Simulation summary

## hexagonal WTa2S4Se2 (P-6m2, no. 187)
r2SCAN+D3(BJ) results
density: 7.560 g/cm³
mean distance to the nearest neighbour: 2.487 Å
lattice constant a: 3.314 Å
lattice constant c: 19.21 Å
mean distance from the Ta site to its 6 nearest neighbours: 2.465 Å

## PoAsBr (P3m1)
HSE06+D3(BJ) results
volume: 27.4 Å³ per atom

## C4H10Cl2N6O4Zn (P21/c)
r2SCAN results
remark: without LO-TO splitting
highest zone-center phonon frequency: 3560 cm⁻¹

## Ti3MoB4 (R-3m)
SCAN results
theoretical band gap: 0.00 eV

## monoclinic WTiSSe3 (C2/m, no. 12), at 0.5 GPa
r2SCAN+D3(BJ) results
lattice constant a: 25.95 Å
lattice constant b: 3.312 Å
lattice constant c: 5.825 Å
density: 6.802 g/cm³
mean distance to the nearest neighbour: 2.482 Å
shortest distance from S to its first shell of neighbours: 2.414 Å

## monoclinic C2H9N4Te4P (Cc, no. 9)
rVV10 results
remark: without LO-TO splitting
highest zone-center phonon frequency: 3412 cm⁻¹

## monoclinic TiSn3SSe7 (Pm, no. 6), -2.4% biaxial strain in the (001) plane
r2SCAN+D3(BJ) results
volume: 24.3 Å³ per atom

## CuYS2 (P-4m2)
PBEsol results
static dielectric constant: 11.1

## monoclinic C6H3Cl2NO2 (P2_1/m, no. 11), at 6 GPa
rVV10 results
hole mass (harmonic mean over directions): 3.124 m_e

## orthorhombic CTe2 (Pbcn, no. 60), +1.6% biaxial strain in the (001) plane, other dimensions held
LDA results
remark: doubtful
hole mass (harmonic mean over directions): 0.533 m_e

## trigonal Hf7W6O30 (P3, no. 143)
LDA results
density of states within about 0.4 eV of the Fermi level: 0.200 states/eV per atom

## cubic HfPdFeGa (F-43m, no. 216)
MACE-MPA-0 (machine-learned potential) results
remark: not the ground state; without LO-TO splitting
highest zone-center phonon frequency: 155 cm⁻¹

## hexagonal Rb2KAs (P6_3/mmc, no. 194)
PBEsol results
volume: 39.7 Å³ per atom

## monoclinic SrW2Se6 (C2/m, no. 12)
r2SCAN results
median energy of the optical transitions: 2.371 eV

## monoclinic Ga3Al2N4Sb (Cm, no. 8), +3% biaxial strain in the (001) plane
PBEsol results
density of states within about 0.2 eV of the Fermi level: 0.192 states/eV per atom
mean in-plane stress, positive in tension: 4.673 GPa

## tetragonal Sr2Ca2Sb2S (I4/mmm, no. 139), +2.25% shear strain between [001] and [110]
HSE06 results
theoretical band gap: 1.38 eV

## hexagonal Co6In2SnSb (P-6m2, no. 187)
PET-OMat-S (machine-learned potential) results
lowest optical phonon at the zone centre (negative if imaginary): 34.04 cm⁻¹

## rhombohedral InGa4PAs4 (R3m, no. 160)
PET-OMAD-S (machine-learned potential) results
bulk modulus: 63 GPa

## rhombohedral Ti2CoRuSi2 (R3m, no. 160)
r2SCAN results
volume: 15.5 Å³ per atom

## trigonal ordered WS0.5Se1.5 (P3m1, no. 156)
GFN1-xTB (tight binding) results
shear modulus (Hill average): 40.09 GPa
Young's modulus (Hill average): 97.30 GPa
elastic constant C11: 189.5 GPa
elastic constant C12: 26.57 GPa
elastic constant C13: 12.27 GPa

## hexagonal RbTe (P-62m, no. 189)
r2SCAN results
hole mass (harmonic mean over directions): 1.386 m_e

## NbW2Mo3Co7 (R3m)
PET-OMat-S (machine-learned potential) results
volume: 12.9 Å³ per atom

## rhombohedral Hf2Si5C7 (R3m, no. 160)
PET-OMat-S (machine-learned potential) results
formation energy: -0.10 eV per atom

## trigonal SrCu2GeSb2 (P-3m1, no. 164)
r2SCAN results
volume: 22.7 Å³ per atom